DFT results

## N vacancy decorated with 2 F atoms in the interfacial region of Si3N4 on the polar faces of GaN, 1.4 Å from the Si3N4/Ga-face GaN(0001) interface (interface 1), on the GaN side
DFT-HSE06 results
remark: one site in one model; the defect moves or rebonds away from this site; not checked against measurements
binding energy (positive if bound) relative to 2 separate atoms of interstitial F 4.9 Å into the GaN (Fermi level at the VBM of GaN): 5.95 eV
binding energy (positive if bound) relative to 2 separate atoms of interstitial F 4.9 Å into the GaN (Fermi level at mid-gap of GaN): 8.06 eV